DFT results

| Crystal | Symmetry | Method | net magnetic moment μ [μ_B/atom] |
|---|---|---|---|
| monoclinic OS2Y2 | P21/c | r²SCAN | 0.00 |
| Bi2CoFeO6 | P4mm | r²SCAN | 0.00 |
| scheelite-type calcium selenate | - | r2SCAN+rVV10 | 0.00 |
| orthorhombic Ba5Bi3F | Pnma | r2SCAN+rVV10 | 0.00 |
| antiperovskite CInY3 | - | r²SCAN | 0.00 |
| ZnCr5Se8 | C2/m | r²SCAN | 1.14 |
| chalcopyrite AlAs2Ga | - | r²SCAN | 0.00 |
| hexagonal La4Pt3Te | P63/mmc | r2SCAN+rVV10 | 0.00 |